Relaxed structures from a DFT study of Rh(C2H4)2Cp adsorbed on Rh(100)

They can include metastable forms and reference structures, such as a clean host or a free molecule. Learned potentials proposed many of the starting structures, and made any amorphous part.

A slab (C9H13Rh126), relaxed in rev-vdW-DF2 with the first 75 atoms held:
148
Lattice="13.4753 0 0 0 13.4753 0 0 0 25" pbc="T T F"
Rh 0 0 6
Rh 2.695 0 6
Rh 5.39 0 6
Rh 8.085 0 6
Rh 10.78 0 6
Rh 0 2.695 6
Rh 2.695 2.695 6
Rh 5.39 2.695 6
Rh 8.085 2.695 6
Rh 10.78 2.695 6
Rh 0 5.39 6
Rh 2.695 5.39 6
Rh 5.39 5.39 6
Rh 8.085 5.39 6
Rh 10.78 5.39 6
Rh 0 8.085 6
Rh 2.695 8.085 6
Rh 5.39 8.085 6
Rh 8.085 8.085 6
Rh 10.78 8.085 6
Rh 0 10.78 6
Rh 2.695 10.78 6
Rh 5.39 10.78 6
Rh 8.085 10.78 6
Rh 10.78 10.78 6
Rh 1.348 1.348 7.906
Rh 4.043 1.348 7.906
Rh 6.738 1.348 7.906
Rh 9.433 1.348 7.906
Rh 12.128 1.348 7.906
Rh 1.348 4.043 7.906
Rh 4.043 4.043 7.906
Rh 6.738 4.043 7.906
Rh 9.433 4.043 7.906
Rh 12.128 4.043 7.906
Rh 1.348 6.738 7.906
Rh 4.043 6.738 7.906
Rh 6.738 6.738 7.906
Rh 9.433 6.738 7.906
Rh 12.128 6.738 7.906
Rh 1.348 9.433 7.906
Rh 4.043 9.433 7.906
Rh 6.738 9.433 7.906
Rh 9.433 9.433 7.906
Rh 12.128 9.433 7.906
Rh 1.348 12.128 7.906
Rh 4.043 12.128 7.906
Rh 6.738 12.128 7.906
Rh 9.433 12.128 7.906
Rh 12.128 12.128 7.906
Rh 0 0 9.811
Rh 2.695 0 9.811
Rh 5.39 0 9.811
Rh 8.085 0 9.811
Rh 10.78 0 9.811
Rh 0 2.695 9.811
Rh 2.695 2.695 9.811
Rh 5.39 2.695 9.811
Rh 8.085 2.695 9.811
Rh 10.78 2.695 9.811
Rh 0 5.39 9.811
Rh 2.695 5.39 9.811
Rh 5.39 5.39 9.811
Rh 8.085 5.39 9.811
Rh 10.78 5.39 9.811
Rh 0 8.085 9.811
Rh 2.695 8.085 9.811
Rh 5.39 8.085 9.811
Rh 8.085 8.085 9.811
Rh 10.78 8.085 9.811
Rh 0 10.78 9.811
Rh 2.695 10.78 9.811
Rh 5.39 10.78 9.811
Rh 8.085 10.78 9.811
Rh 10.78 10.78 9.811
Rh 1.355 1.343 11.716
Rh 4.045 1.349 11.722
Rh 9.431 1.347 11.721
Rh 12.131 1.339 11.716
Rh 6.74 1.354 11.723
Rh 1.344 4.047 11.724
Rh 4.043 4.04 11.73
Rh 12.128 4.035 11.716
Rh 1.323 6.733 11.735
Rh 4.027 6.738 11.719
Rh 6.765 6.742 11.737
Rh 12.109 6.738 11.732
Rh 1.346 9.43 11.716
Rh 4.04 9.438 11.721
Rh 6.742 9.434 11.734
Rh 9.413 9.414 11.749
Rh 12.114 9.436 11.729
Rh 1.338 12.119 11.728
Rh 4.041 12.134 11.717
Rh 6.739 12.133 11.718
Rh 9.443 12.115 11.733
Rh 12.129 12.126 11.728
Rh 6.762 4.056 11.762
Rh 9.43 4.066 11.759
Rh 9.423 6.743 11.794
Rh 0.001 0.007 13.545
Rh 10.779 0.004 13.548
Rh 0.019 2.669 13.529
Rh 10.785 2.669 13.533
Rh 2.681 5.393 13.539
Rh 2.674 8.088 13.537
Rh 2.716 10.782 13.539
Rh 5.383 10.802 13.543
Rh 8.057 10.805 13.546
Rh 2.697 0.003 13.552
Rh 5.391 0.001 13.552
Rh 8.085 0.002 13.556
Rh 2.699 2.697 13.55
Rh 5.387 2.679 13.551
Rh 8.087 2.674 13.559
Rh 10.867 5.305 13.639
Rh 0.034 5.409 13.6
Rh 5.375 5.407 13.564
Rh 5.359 8.083 13.553
Rh 13.459 8.135 13.601
Rh 10.813 8.171 13.648
Rh 0.065 10.829 13.603
Rh 10.727 10.835 13.606
Rh 8.016 8.141 13.75
Rh 8.046 5.357 13.752
C 12.905 9.319 15.292
C 11.427 9.38 15.306
C 12 5.01 15.441
H 13.147 5.17 15.442
Rh 9.677 6.679 15.368
H 11.028 10.462 15.434
H 13.4 10.346 15.469
C 5.602 6.025 15.563
C 5.575 7.507 15.556
H 11.837 3.945 15.67
C 6.958 7.979 15.738
C 6.999 5.606 15.757
H 4.788 5.467 16.044
H 4.744 8.041 16.034
H 13.387 8.669 16.044
C 7.78 6.814 16.081
H 10.912 8.846 16.127
H 7.218 4.649 16.237
H 7.148 8.956 16.19
C 11.343 5.942 16.373
H 11.944 6.811 16.677
H 8.387 6.852 17.034
H 10.869 5.449 17.238

A slab (C9H13Rh126), relaxed in rev-vdW-DF2 with the first 75 atoms held:
148
Lattice="13.4753 0 0 0 13.4753 0 0 0 25" pbc="T T F"
Rh 0 0 6
Rh 2.695 0 6
Rh 5.39 0 6
Rh 8.085 0 6
Rh 10.78 0 6
Rh 0 2.695 6
Rh 2.695 2.695 6
Rh 5.39 2.695 6
Rh 8.085 2.695 6
Rh 10.78 2.695 6
Rh 0 5.39 6
Rh 2.695 5.39 6
Rh 5.39 5.39 6
Rh 8.085 5.39 6
Rh 10.78 5.39 6
Rh 0 8.085 6
Rh 2.695 8.085 6
Rh 5.39 8.085 6
Rh 8.085 8.085 6
Rh 10.78 8.085 6
Rh 0 10.78 6
Rh 2.695 10.78 6
Rh 5.39 10.78 6
Rh 8.085 10.78 6
Rh 10.78 10.78 6
Rh 1.348 1.348 7.906
Rh 4.043 1.348 7.906
Rh 6.738 1.348 7.906
Rh 9.433 1.348 7.906
Rh 12.128 1.348 7.906
Rh 1.348 4.043 7.906
Rh 4.043 4.043 7.906
Rh 6.738 4.043 7.906
Rh 9.433 4.043 7.906
Rh 12.128 4.043 7.906
Rh 1.348 6.738 7.906
Rh 4.043 6.738 7.906
Rh 6.738 6.738 7.906
Rh 9.433 6.738 7.906
Rh 12.128 6.738 7.906
Rh 1.348 9.433 7.906
Rh 4.043 9.433 7.906
Rh 6.738 9.433 7.906
Rh 9.433 9.433 7.906
Rh 12.128 9.433 7.906
Rh 1.348 12.128 7.906
Rh 4.043 12.128 7.906
Rh 6.738 12.128 7.906
Rh 9.433 12.128 7.906
Rh 12.128 12.128 7.906
Rh 0 0 9.811
Rh 2.695 0 9.811
Rh 5.39 0 9.811
Rh 8.085 0 9.811
Rh 10.78 0 9.811
Rh 0 2.695 9.811
Rh 2.695 2.695 9.811
Rh 5.39 2.695 9.811
Rh 8.085 2.695 9.811
Rh 10.78 2.695 9.811
Rh 0 5.39 9.811
Rh 2.695 5.39 9.811
Rh 5.39 5.39 9.811
Rh 8.085 5.39 9.811
Rh 10.78 5.39 9.811
Rh 0 8.085 9.811
Rh 2.695 8.085 9.811
Rh 5.39 8.085 9.811
Rh 8.085 8.085 9.811
Rh 10.78 8.085 9.811
Rh 0 10.78 9.811
Rh 2.695 10.78 9.811
Rh 5.39 10.78 9.811
Rh 8.085 10.78 9.811
Rh 10.78 10.78 9.811
Rh 1.353 1.339 11.711
Rh 12.129 1.34 11.717
Rh 4.05 1.351 11.726
Rh 1.344 4.042 11.711
Rh 4.043 4.04 11.733
Rh 6.74 4.045 11.748
Rh 12.115 4.034 11.731
Rh 1.345 6.742 11.719
Rh 4.048 6.732 11.736
Rh 6.735 6.745 11.732
Rh 9.426 6.721 11.748
Rh 12.121 6.733 11.726
Rh 1.347 9.431 11.726
Rh 4.04 9.431 11.726
Rh 6.737 9.437 11.722
Rh 9.433 9.436 11.726
Rh 12.126 9.431 11.73
Rh 1.349 12.119 11.719
Rh 4.043 12.125 11.721
Rh 6.741 12.133 11.721
Rh 9.444 12.144 11.741
Rh 12.124 12.128 11.735
Rh 6.742 1.362 11.751
Rh 9.422 1.368 11.758
Rh 9.416 4.038 11.768
Rh 0.016 2.69 13.528
Rh 2.659 2.688 13.536
Rh 0.001 5.396 13.538
Rh 2.663 5.392 13.538
Rh 5.386 8.105 13.549
Rh 8.083 8.113 13.549
Rh 0.031 13.462 13.536
Rh 2.7 13.472 13.549
Rh 5.381 13.451 13.543
Rh 8.065 13.467 13.549
Rh 10.859 2.62 13.643
Rh 5.335 5.403 13.625
Rh 8.079 5.445 13.631
Rh 10.813 5.393 13.582
Rh 2.692 8.084 13.553
Rh 10.782 8.082 13.553
Rh 13.473 8.081 13.556
Rh 0.001 10.774 13.554
Rh 2.697 10.78 13.553
Rh 5.392 10.781 13.553
Rh 8.081 10.786 13.557
Rh 10.778 10.769 13.555
Rh 10.773 13.438 13.617
Rh 5.309 2.653 13.655
Rh 8.055 2.738 13.713
H 10.89 0.39 15.449
C 11.081 1.538 15.46
Rh 9.619 4.037 15.456
C 6.634 5.071 15.532
C 6.346 2.711 15.645
C 7.373 3.775 15.596
C 5.211 4.787 15.641
H 12.135 1.67 15.749
C 5.044 3.329 15.685
H 11.818 5.722 15.921
H 6.551 1.715 16.037
H 7.056 5.967 15.995
H 4.165 2.853 16.124
H 4.509 5.463 16.138
C 10.119 2.186 16.371
H 9.17 1.641 16.473
H 8.069 3.727 16.51
C 11.292 4.97 16.52
H 11.936 4.183 16.92
H 9.646 6.3 16.975
C 10.081 5.31 17.145
H 10.536 2.46 17.352
H 9.771 4.808 18.065

A slab (C9H13Rh126), relaxed in rev-vdW-DF2 with the first 75 atoms held:
148
Lattice="13.4753 0 0 0 13.4753 0 0 0 25" pbc="T T F"
Rh 0 0 6
Rh 2.695 0 6
Rh 5.39 0 6
Rh 8.085 0 6
Rh 10.78 0 6
Rh 0 2.695 6
Rh 2.695 2.695 6
Rh 5.39 2.695 6
Rh 8.085 2.695 6
Rh 10.78 2.695 6
Rh 0 5.39 6
Rh 2.695 5.39 6
Rh 5.39 5.39 6
Rh 8.085 5.39 6
Rh 10.78 5.39 6
Rh 0 8.085 6
Rh 2.695 8.085 6
Rh 5.39 8.085 6
Rh 8.085 8.085 6
Rh 10.78 8.085 6
Rh 0 10.78 6
Rh 2.695 10.78 6
Rh 5.39 10.78 6
Rh 8.085 10.78 6
Rh 10.78 10.78 6
Rh 1.348 1.348 7.906
Rh 4.043 1.348 7.906
Rh 6.738 1.348 7.906
Rh 9.433 1.348 7.906
Rh 12.128 1.348 7.906
Rh 1.348 4.043 7.906
Rh 4.043 4.043 7.906
Rh 6.738 4.043 7.906
Rh 9.433 4.043 7.906
Rh 12.128 4.043 7.906
Rh 1.348 6.738 7.906
Rh 4.043 6.738 7.906
Rh 6.738 6.738 7.906
Rh 9.433 6.738 7.906
Rh 12.128 6.738 7.906
Rh 1.348 9.433 7.906
Rh 4.043 9.433 7.906
Rh 6.738 9.433 7.906
Rh 9.433 9.433 7.906
Rh 12.128 9.433 7.906
Rh 1.348 12.128 7.906
Rh 4.043 12.128 7.906
Rh 6.738 12.128 7.906
Rh 9.433 12.128 7.906
Rh 12.128 12.128 7.906
Rh 0 0 9.811
Rh 2.695 0 9.811
Rh 5.39 0 9.811
Rh 8.085 0 9.811
Rh 10.78 0 9.811
Rh 0 2.695 9.811
Rh 2.695 2.695 9.811
Rh 5.39 2.695 9.811
Rh 8.085 2.695 9.811
Rh 10.78 2.695 9.811
Rh 0 5.39 9.811
Rh 2.695 5.39 9.811
Rh 5.39 5.39 9.811
Rh 8.085 5.39 9.811
Rh 10.78 5.39 9.811
Rh 0 8.085 9.811
Rh 2.695 8.085 9.811
Rh 5.39 8.085 9.811
Rh 8.085 8.085 9.811
Rh 10.78 8.085 9.811
Rh 0 10.78 9.811
Rh 2.695 10.78 9.811
Rh 5.39 10.78 9.811
Rh 8.085 10.78 9.811
Rh 10.78 10.78 9.811
Rh 1.35 1.339 11.716
Rh 4.05 1.343 11.716
Rh 6.74 1.349 11.722
Rh 12.126 1.347 11.721
Rh 9.435 1.354 11.723
Rh 1.348 4.035 11.716
Rh 4.04 4.047 11.724
Rh 6.739 4.04 11.73
Rh 1.328 6.738 11.732
Rh 4.018 6.733 11.735
Rh 6.722 6.738 11.719
Rh 9.46 6.742 11.737
Rh 1.334 9.436 11.729
Rh 4.041 9.43 11.716
Rh 6.735 9.438 11.721
Rh 9.437 9.434 11.734
Rh 12.108 9.414 11.749
Rh 1.349 12.126 11.727
Rh 4.033 12.119 11.728
Rh 6.736 12.134 11.717
Rh 9.434 12.133 11.718
Rh 12.139 12.115 11.733
Rh 9.457 4.056 11.762
Rh 12.125 4.066 11.759
Rh 12.118 6.743 11.794
Rh -0.001 0.004 13.548
Rh 2.696 0.007 13.545
Rh 0.005 2.669 13.533
Rh 2.714 2.669 13.529
Rh 5.376 5.393 13.539
Rh 5.369 8.088 13.537
Rh 5.411 10.782 13.539
Rh 8.078 10.802 13.543
Rh 10.752 10.805 13.546
Rh 5.392 0.003 13.552
Rh 8.086 0.001 13.552
Rh 10.78 0.002 13.556
Rh 5.394 2.697 13.55
Rh 8.082 2.679 13.551
Rh 10.782 2.674 13.559
Rh 0.087 5.304 13.639
Rh 2.729 5.409 13.6
Rh 8.071 5.407 13.564
Rh 2.678 8.135 13.602
Rh 8.054 8.083 13.553
Rh 0.033 8.171 13.648
Rh 2.76 10.829 13.603
Rh 13.422 10.835 13.606
Rh 10.741 5.357 13.753
Rh 10.711 8.141 13.75
C 2.126 9.321 15.292
C 0.647 9.38 15.306
C 1.219 5.01 15.441
H 2.367 5.167 15.442
Rh 12.372 6.679 15.368
H 0.248 10.462 15.434
H 2.62 10.348 15.467
C 8.298 6.026 15.563
C 8.272 7.508 15.556
H 1.054 3.945 15.671
C 9.655 7.979 15.738
C 9.695 5.606 15.758
H 7.484 5.468 16.044
H 7.441 8.042 16.035
H 2.609 8.673 16.045
C 10.476 6.813 16.082
H 0.134 8.847 16.128
H 9.913 4.648 16.237
H 9.845 8.955 16.191
C 0.564 5.944 16.373
H 1.165 6.813 16.674
H 11.084 6.851 17.035
H 0.091 5.452 17.239

A slab (C9H13Rh126), relaxed in rev-vdW-DF2 with the first 75 atoms held:
148
Lattice="13.4753 0 0 0 13.4753 0 0 0 25" pbc="T T F"
Rh 0 0 6
Rh 2.695 0 6
Rh 5.39 0 6
Rh 8.085 0 6
Rh 10.78 0 6
Rh 0 2.695 6
Rh 2.695 2.695 6
Rh 5.39 2.695 6
Rh 8.085 2.695 6
Rh 10.78 2.695 6
Rh 0 5.39 6
Rh 2.695 5.39 6
Rh 5.39 5.39 6
Rh 8.085 5.39 6
Rh 10.78 5.39 6
Rh 0 8.085 6
Rh 2.695 8.085 6
Rh 5.39 8.085 6
Rh 8.085 8.085 6
Rh 10.78 8.085 6
Rh 0 10.78 6
Rh 2.695 10.78 6
Rh 5.39 10.78 6
Rh 8.085 10.78 6
Rh 10.78 10.78 6
Rh 1.348 1.348 7.906
Rh 4.043 1.348 7.906
Rh 6.738 1.348 7.906
Rh 9.433 1.348 7.906
Rh 12.128 1.348 7.906
Rh 1.348 4.043 7.906
Rh 4.043 4.043 7.906
Rh 6.738 4.043 7.906
Rh 9.433 4.043 7.906
Rh 12.128 4.043 7.906
Rh 1.348 6.738 7.906
Rh 4.043 6.738 7.906
Rh 6.738 6.738 7.906
Rh 9.433 6.738 7.906
Rh 12.128 6.738 7.906
Rh 1.348 9.433 7.906
Rh 4.043 9.433 7.906
Rh 6.738 9.433 7.906
Rh 9.433 9.433 7.906
Rh 12.128 9.433 7.906
Rh 1.348 12.128 7.906
Rh 4.043 12.128 7.906
Rh 6.738 12.128 7.906
Rh 9.433 12.128 7.906
Rh 12.128 12.128 7.906
Rh 0 0 9.811
Rh 2.695 0 9.811
Rh 5.39 0 9.811
Rh 8.085 0 9.811
Rh 10.78 0 9.811
Rh 0 2.695 9.811
Rh 2.695 2.695 9.811
Rh 5.39 2.695 9.811
Rh 8.085 2.695 9.811
Rh 10.78 2.695 9.811
Rh 0 5.39 9.811
Rh 2.695 5.39 9.811
Rh 5.39 5.39 9.811
Rh 8.085 5.39 9.811
Rh 10.78 5.39 9.811
Rh 0 8.085 9.811
Rh 2.695 8.085 9.811
Rh 5.39 8.085 9.811
Rh 8.085 8.085 9.811
Rh 10.78 8.085 9.811
Rh 0 10.78 9.811
Rh 2.695 10.78 9.811
Rh 5.39 10.78 9.811
Rh 8.085 10.78 9.811
Rh 10.78 10.78 9.811
Rh 6.725 1.337 11.732
Rh 9.432 1.349 11.721
Rh 4.024 1.367 11.749
Rh 1.352 4.015 11.737
Rh 4.044 4.038 11.735
Rh 6.743 4.042 11.718
Rh 9.439 4.041 11.723
Rh 4.048 6.74 11.721
Rh 6.744 6.739 11.717
Rh 9.434 6.736 11.722
Rh 12.126 6.737 11.73
Rh 1.348 6.753 11.719
Rh 4.04 9.434 11.716
Rh 6.729 9.442 11.727
Rh 9.429 9.425 11.716
Rh 12.133 9.436 11.724
Rh 1.343 9.457 11.736
Rh 1.348 12.147 11.732
Rh 4.046 12.142 11.728
Rh 6.737 12.126 11.727
Rh 9.425 12.125 11.716
Rh 12.12 12.128 11.716
Rh 12.151 1.35 11.759
Rh 1.353 1.357 11.794
Rh 12.141 4.018 11.762
Rh 8.09 0.001 13.548
Rh 5.415 2.723 13.546
Rh 5.412 5.398 13.543
Rh 0.003 8.099 13.539
Rh 2.698 8.106 13.537
Rh 5.392 8.064 13.539
Rh 8.092 10.779 13.545
Rh 10.754 10.762 13.529
Rh 10.754 13.47 13.533
Rh 5.446 0.053 13.606
Rh 8.087 2.695 13.556
Rh 10.759 2.693 13.559
Rh 0.017 5.405 13.563
Rh 2.692 5.421 13.553
Rh 8.086 5.39 13.552
Rh 10.764 5.394 13.55
Rh 8.088 8.083 13.552
Rh 10.783 8.081 13.55
Rh 0.018 10.746 13.6
Rh 5.44 10.715 13.602
Rh 2.745 10.797 13.601
Rh 2.783 13.442 13.647
Rh 13.39 13.388 13.639
Rh 13.442 2.735 13.754
Rh 2.751 2.764 13.75
C 3.935 11.348 15.29
C 3.995 12.826 15.304
Rh 1.292 1.102 15.367
H 13.256 11.102 15.441
C 13.103 12.25 15.44
H 5.077 13.224 15.433
H 4.962 10.854 15.466
C 0.633 5.178 15.563
C 2.116 5.202 15.556
C 2.585 3.818 15.738
H 12.039 12.417 15.677
C 0.211 3.781 15.756
H 0.076 5.993 16.044
H 2.651 6.032 16.035
H 3.285 10.865 16.042
C 1.417 2.998 16.081
H 3.462 13.34 16.125
H 3.56 3.628 16.193
H 12.729 3.566 16.236
C 0.567 12.903 16.368
H 1.439 12.3 16.66
H 1.452 2.393 17.035
H 0.083 13.371 17.24
